Calculated properties

ScTe (P4/nmm), (110) surface, 5.6 Å film | r2SCAN+SOC | work function: 3.65 eV
MgS2(11-20) slab (R-3m), film 9.8 angstroms in thickness | WC | CBM depth below vacuum: 3.93 eV
AuCuSr2 (P21/m) | PET-MAD-S 1.6 (machine-learned potential) | lowest ω_opt(Γ) (< 0 if imaginary): 49.55 cm^-1
Mg4IrCu2 (R-3m), (0001) surface, 14.1 Å film | LDA | computed VBM–CBM gap: 0.00 eV
cubic O7V2Zr (Pa-3) | r2SCAN+D3(BJ) | computed max. energy gap near E_F: 2.995 eV | computed occupied-unoccupied gap: 2.995 eV [measured: optical gap = 2.05 eV (ceramic, 298 K, UV-vis absorption)]
GeScZr(001) slab (P4/nmm), film 15.0 angstroms in thickness | r2SCAN | work function: 3.10 eV
CaGe2IrMn(100) slab (I-4m2), film 4.0 angstroms in thickness | r2SCAN+rVV10 | net spin moment: 0.85 μ_B/atom
CuSc3Si2Zn3(10-10) slab (P-62m), film 22.1 angstroms in thickness | PBEsol | density of states within about 0.2 eV of the Fermi energy: 0.398 states/eV per atom